Simulation summary

Calculations on monoclinic Nb2PtTa2 in Cm with optB88-vdW (remark: doubtful: it includes the strain energy of another functional's geometry) yield an enthalpy of mixing ΔH_mix from the C2/m end members Nb4Pt and Ta4Pt of -0.433 meV per atom.